r2SCAN+rVV10 predicts that the trigonal BaZnO₂ (101̄0)/rhombohedral NaLuS₂ (0001) interface has an interface separation energy of 1.18 J m⁻², a minimum distance across the interface d_min of 2.23 Å and an interfacial dipole shift of 2.20 eV.
r2SCAN+rVV10 gives the B2 YAg (100)/rhombohedral LiCoO₂ (101̄4) interface (remark: this method failed a lab check: work of separation) an interface separation energy of 3.28 J m⁻².
r2SCAN+rVV10 with dielectric-dependent hybrid r2SCAN band edges predicts that F-43m CdSe(100) on F-43m CuI(100), fit 2 (remark: not checked against measurements) has a valence band discontinuity ΔE_v (positive if higher in CdSe) of -1.12 eV and a conduction band discontinuity ΔE_c (positive if higher in CdSe) of -2.30 eV.
DFT (r2SCAN) predicts that largely disordered AuLa on amorphous Al2O3 (remark: a learned potential made the glass; this method failed its lab check) has an EWF of 3.485 eV.
r2SCAN+rVV10 with HSE06 band edges gives a γ-AgI (110)/cubic La₂Hf₂O₇ (110) heterostructure a valence band discontinuity ΔE_v (positive if higher in AgI) of 1.58 eV and a conduction band discontinuity ΔE_c (positive if higher in AgI) of -2.05 eV.
r2SCAN+rVV10 gives I4/mmm TiAl3(112) on P63mc BeO(10-10) (remark: this method failed a lab check: work of separation) an interface separation energy of 0.74 J m⁻².
r2SCAN+rVV10 gives the cubic YbHg (110)/pyrochlore La₂Zr₂O₇ (110) interface (remark: this method failed a lab check: work of separation) an interface separation energy of 1.03 J m⁻².
r2SCAN+rVV10 predicts that a Bi (0001) coating on W₂B (101) has a work of interfacial separation per unit area of 2.02 J m⁻², a work of adhesion (limited to the metal's work of cohesion) of 0.62 J m⁻², a contact angle of 0 deg and an interfacial distance of 1.77 Å.
r2SCAN+rVV10 with HSE06 band edges predicts that an ilmenite-type CaSnO₃ (0001)/cubic NaCl (100) heterostructure has a valence band discontinuity ΔE_v (positive if higher in CaSnO₃) of 0.51 eV and a conduction band discontinuity ΔE_c (positive if higher in CaSnO₃) of -1.37 eV.
r2SCAN+rVV10 with HSE06 band edges gives 1L-WSi₂N₄ supported on PdBi₂ (remark: this method failed a lab check: a barrier's change between two contacts, against spectra) a Schottky barrier to the conduction band of 0.72 eV and a Schottky barrier to the valence band of 1.974 eV.
DFT (r2SCAN) predicts that tellurium replacing germanium or silicon at the interface of Si₀.₅Ge₀.₅ grown on (001)-oriented germanium (0.78·10¹⁴ at./cm²) (remark: the alloy is an ordered stand-in) has a dopant segregation energy (interface minus Ge bulk) of -0.16 eV and an energy to transfer the dopant from the Si₀.₅Ge₀.₅ interior to the interface of 0.11 eV.
r2SCAN+rVV10 with HSE06 band edges predicts that P63mc MgTe(11-20) on C2/m HgCdO2(11-1) has a valence band discontinuity ΔE_v (positive if higher in MgTe) of 1.13 eV and a conduction band discontinuity ΔE_c (positive if higher in MgTe) of 2.39 eV.
DFT (r2SCAN) predicts that a crystalline HfC electrode on a-HfSiO₄, with 2 O/nm² at the interface (remark: a learned potential made the glass; this method failed its lab check) has an EWF of 5.350 eV.
HSE06+SOC predicts that the Ge/Zn₀.₉₃₇₅Mg₀.₀₆₂₅S₀.₁₈₇₅Se₀.₈₁₂₅ heterojunction grown on Ge(110) has a valence band discontinuity ΔE_v (positive if higher in Ge) of 1.680 eV, a theoretical energy gap of Ge of 0.716 eV and a theoretical energy gap of Zn₀.₉₃₇₅Mg₀.₀₆₂₅S₀.₁₈₇₅Se₀.₈₁₂₅ of 2.443 eV.
r2SCAN+rVV10 predicts that the hexagonal WB₂ (0001)/monoclinic ZrSe₃ (001) interface has a minimum distance across the interface d_min of 2.48 Å and an interfacial dipole shift of 0.25 eV.
HSE06+SOC predicts that the AlAs₀.₀₆₂₅P₀.₇₅Sb₀.₁₈₇₅/In₀.₁₂₅Al₀.₈₇₅As₀.₂₅P₀.₇₅ heterojunction grown on GaAs(110) has a conduction band discontinuity ΔE_c (positive if higher in In₀.₁₂₅Al₀.₈₇₅As₀.₂₅P₀.₇₅) of 0.118 eV, a valence band discontinuity ΔE_v (positive if higher in AlAs₀.₀₆₂₅P₀.₇₅Sb₀.₁₈₇₅) of 0.328 eV, a theoretical energy gap of AlAs₀.₀₆₂₅P₀.₇₅Sb₀.₁₈₇₅ of 1.596 eV and a theoretical energy gap of In₀.₁₂₅Al₀.₈₇₅As₀.₂₅P₀.₇₅ of 2.042 eV.
r2SCAN+rVV10 predicts that the cubic Rb₂O (111)/trigonal GeO₂ (101̄0) interface has a minimum distance across the interface d_min of 1.74 Å and an interfacial dipole shift of -4.16 eV.
r2SCAN+rVV10 gives Na(110) on KTaO3(110) (cubic perovskite structure) an interfacial distance of 1.18 Å.
r2SCAN+rVV10 predicts that Pa-3 PtP2(110) on F-43m BP(110) has an interface separation energy of 2.33 J m⁻², a minimum distance across the interface d_min of 1.97 Å and an interfacial dipole shift of -0.41 eV.
r2SCAN+rVV10 gives a Sn (100) coating on Li₂SiO₃ (100) an interfacial distance of 2.93 Å.
r2SCAN+rVV10 gives 1L-WSSe (Se side down) supported on RhTe₂ an ideal work of separation (unrelaxed) of 0.304 J m⁻², an interlayer distance of 3.51 Å, a work function Φ of the contact of 5.198 eV and a vacuum level shift on adding the 2D layer of 0.288 eV.
r2SCAN+rVV10 gives the tetragonal TiGa₃ (001)/α-Pa (110) interface an interface separation energy of 3.22 J m⁻², a minimum distance across the interface d_min of 2.93 Å and a contact potential difference (CPD) of 0.58 eV.
r2SCAN+rVV10 with HSE06 band edges gives P63/mmc CaIn2P2(0001) on Fm-3m CeO2(111) a valence band discontinuity ΔE_v (positive if higher in CaIn₂P₂) of 2.10 eV and a conduction band discontinuity ΔE_c (positive if higher in CaIn₂P₂) of -0.24 eV.
r2SCAN+rVV10 predicts that Cmcm CaAg(010) on P-3m1 La2O3(01-11) (remark: this method failed a lab check: work of separation) has an interface separation energy of 0.87 J m⁻².